Simulation summary

formula & space group & system & method & work function [eV] \\
\hline
La₃N₂S(112̄0) & P3̄m1, no. 164 & slab thickness = 3.8 Å & r2SCAN+SOC & 2.5 \\
MgBi₂(001) & C2/m, no. 12 & slab thickness = 8.6 Å & r²SCAN & 4.2 \\
LaRuIn(101̄0) & P6̄2m, no. 189 & slab thickness = 19.3 Å & HSE & 2.6 \\
GdCu₂Ge₂(100) & I4/mmm, no. 139 & slab thickness = 8.1 Å & HSE03 & 4.2 \\
RuAsTe(001) & P2₁/c, no. 14 & slab thickness = 14.7 Å & HSE & 4.6 \\
Ti₂MoFe(110) & P4/mmm, no. 123 & slab thickness = 4.3 Å & optPBE-vdW & 4.2 \\
BaMg₂Au(112̄0) & R3m, no. 160 & slab thickness = 7.2 Å & HSE & 2.5 \\
MnCo₄Ni₄ & - & (100)-oriented film, thickness ≈ 11 Å, indices referred to the ordered cell, Fe substituted for the outermost Ni & vdW-DF2 & 4.5 \\